Simulation summary

hydrogenated amorphous silicon carbonitride (SiCN:H) with 39% H (modelled as Si36N22C28H54), reaction Si-H + H2 → Si-H + H2 of one molecule with one Si-H bond, at one 1.5 Å bond picked as typical, with the attacked Si bonded to 1 H, 1 N and 2 C, and the leaving H to 1 Si / rev-vdW-DF2 on r2SCAN+rVV10 geometries (remark: not checked against measurements; the glass is a bond-switching model) / relative energy ΔE of the reactant complex (free gas + empty glass = 0) -0.11 eV
organosilicate glass (SiCOH) with 25% of its bridges as Si-CH₂-Si (Si₃₂C₁₆O₄₈H₃₂ model), reaction Si-C + NH3 → Si-NH2 + H-C of one molecule with one Si-C bond, attack at the Si of one SiO2C2 unit, 1.87 Å bond taken as typical, leaving C attached to 2 H and 2 Si at 109°, 110° and 111° to this bond / r2SCAN+rVV10 (remark: not checked against measurements; the glass is a bond-switching model) / relative energy ΔE of the reactant complex (free gas + empty glass = 0) -0.42 eV
non-crystalline HfSiO₄, reaction Hf-O + HCl → Hf-Cl + H-O of one molecule with one Hf-O bond, for one 2.11 Å Hf–O linkage taken as typical, its attacked Hf having 6 bonds to O and its outgoing O having 1 to Si and 2 to Hf, at 92° and 135° to the linkage / rev-vdW-DF2 on r2SCAN+rVV10 geometries (remark: not checked against measurements; a learned potential made the glass; the search is unsure in glasses with a metal) / relative energy ΔE of the reactant complex (free gas + empty glass = 0) 1.08 eV
SiN:H (Si-rich, amorphous, H content 13 at.%, model Si₅₂N₅₆H₁₆), reaction Si-Si + HF → Si-F + H-Si of one molecule with one Si-Si bond, attack at Si bearing 2 N and 2 Si, leaving Si bearing 1 N and 3 Si at 109°, 112° and 126° to the reacting bond, one 2.6 Å bond chosen for low transition-state energy / r2SCAN+rVV10 (remark: not checked against measurements; the glass is a bond-switching model) / relative energy ΔE of the reactant complex (free gas + empty glass = 0) -0.73 eV
H-containing amorphous SiBCN (8 at.% H, simulated as Si₂₈B₂₄N₅₄C₈H₁₀), reaction B-N + H2 → B-H + H-N of one molecule with one B-N bond, single site picked for low TS energy, d(B–N) = 1.55 Å, attacked B coordination 3 N, leaving N coordination 2 B + 1 Si, angles to the bond at that N = 105°, 118° / r2SCAN+rVV10 (remark: not checked against measurements; the glass is a bond-switching model; this glass's gap and easiest reactions may be those of defects) / relative energy ΔE of the reactant complex (free gas + empty glass = 0) -0.16 eV
Si₂₈B₆P₄O₇₅ glass (a borophosphosilicate with Si, B and P in the atomic proportions 14:3:2), reaction Si-O + H2 → Si-H + H-O of one molecule with one Si-O bond, for one 1.6 Å Si–O bond chosen for its low-energy transition state, attacked Si coordinated by 4 O, leaving O by 2 Si, Si–O–Si angle 149° / PBE0-D3(BJ) on r2SCAN+rVV10 geometries (remark: not checked against measurements; the glass is a bond-switching model) / relative energy ΔE of the reactant complex (free gas + empty glass = 0) 0.11 eV
amorphous SiC:H dielectric whose H atomic fraction is 42% (represented by Si₄₀C₄₄H₆₀), reaction Si-H + HF → Si-F + H2 of one molecule with one Si-H bond, cleavage of one typical 1.48 Å bond between the attacked Si (bonded to 1 H, 3 C) and H (bonded to 1 Si) / r2SCAN on r2SCAN+rVV10 geometries (remark: not checked against measurements; the glass is a bond-switching model) / relative energy ΔE of the reactant complex (free gas + empty glass = 0) -0.22 eV
organosilicate glass (SiCOH) with two methyl groups to three Si (modelled as Si27C18O45H54), reaction Si-CH3 + HBr → Si-Br + CH4 of one molecule with one Si-CH3 bond, at one 1.85 Å bond picked for a low product, with the attacked Si bonded to 3 O and 1 C, and the leaving C to 3 H and 1 Si at angles of 111°, 111° and 111° to the bond / PBE0-D3(BJ) on r2SCAN+rVV10 geometries (remark: not checked against measurements; the glass is a bond-switching model) / relative energy ΔE of the reactant complex (free gas + empty glass = 0) -0.10 eV